Computed values

1. Fe2Co4AlGe [Amm2], no spin: DFT (r2SCAN) enthalpy of formation 0.27 eV/atom
2. (100)-oriented GeNbO$_{3}$F surface [P2$_{1}$/c, #14]: DFT (r2SCAN) VBM depth below vacuum 6.98 eV
3. Sc3MoN4 [C2]: DFT (r2SCAN) total magnetic moment per atom 0.00 Bohr magnetons per atom
4. Ba6In4NHOF24 [P1]: DFT (r2SCAN) shear modulus of elasticity 21 GPa, Young's modulus (Y) 56 GPa
5. ZrTi2Co [Cmcm]: DFT (PBEsol) B$_{0}$ 126 GPa
6. SrNbO2 [P-1]: DFT (r2SCAN) total magnetic moment per atom 0.02 Bohr magnetons per atom
7. intermetallic La$_{5}$Al$_{12}$ [C2/m, #12]: DFT (r2SCAN) volume per atom 25.1 Å3/atom
8. titanium manganese boride Ti$_{8}$MnB$_{18}$ [R$\bar{3}$m, #166]: DFT (r2SCAN) largest site-resolved magnetic moment 3.14 μB, magnetization 0.17 T, magnitude of the spin polarization at the Fermi level 38 %, magnetic energy difference ΔE = E$_{other}$ − E$_{FM}$ (lowest-energy other order) 16 meV per magnetic atom
9. lithium cobalt manganese oxide LiCoMnO$_{4}$ [P4$_{1}$22, #91], element: Li: r²SCAN+U calculated E$_{g}$ of the Li-free host 1.67 eV
10. barium lanthanum molybdenum oxide Ba$_{3}$LaMo$_{3}$O$_{12}$ [P$\bar{1}$, #2]: r²SCAN+U total magnetic moment per atom 0.00 Bohr magnetons per atom
11. CuPt3CrS5 [P1]: r²SCAN+rVV10 density ρ 8.15 g cm⁻³, energy above the convex hull of competing phases 26 meV per atom, energy of cohesion 4.77 eV/atom, D(E$_{F}$) 0.09 per eV per atom
12. yttrium titanium antimonide YTi$_{3}$Sb$_{4}$ [Fmmm, #69]: r²SCAN+rVV10 volume per atom 21.5 Å3/atom